Formula & Space group & Case & Method & Remark & Result \\
\hline
(010) NiSn$_2$ surface & Pnma & 8.0 Å film & HISS & - & DOS near E$_F$ (about ±0.2 eV) 0.398 states/eV per atom \\
Fe$_{13}$Si$_3$ & Pm$\bar{3}$m & - & DFT (PBEsol) & - & DOS near E$_F$ (about ±0.4 eV) 0.948 states/eV per atom; spin polarization near E$_F$ 17.80 %; largest single-site spin moment (m$_{max}$) 2.445 μB \\
ZrTi$_4$VN$_6$ & P1 & neutral vanadium on the titanium site (site 4 of 4), 36-atom cell, from the pure elements & r2SCAN+D3(BJ)-ATM & doubtful: it includes the strain energy of another functional's geometry & formation energy 1.46 eV \\
Rb$_2$SrSn$_2$S$_4$ & C2/m & - & DFT (PBEsol) & - & mean atomic volume 29.5 Å³/atom \\
Ge$_2$O$_3$ & - & selenium dopant on an oxygen site (Se$_{\mathrm{O}}$) in a sheet, 1 in 18 & SevenNet-0 (machine-learned potential) & - & substitution energy E$_{sub}$ 3.11 eV \\
LaYIrGa & Amm2 & - & HISS & - & DOS near E$_F$ (about ±0.2 eV) 0.604 states/eV per atom; Fermi velocity averaged over the Fermi surface 4.311 10⁵ m/s \\
ZrMnZnCu$_3$ & R3m & - & DFT (PBEsol) & - & enthalpy of formation -0.08 eV/atom \\
Pb4SSe3 & P4/mmm & As substituting for Se (site 2 of 2), 1 in 12 & HSE06 hybrid DFT & - & theoretical largest energy gap near the Fermi level 0.426 eV; theoretical energy gap between occupied and unoccupied states 0.000 eV \\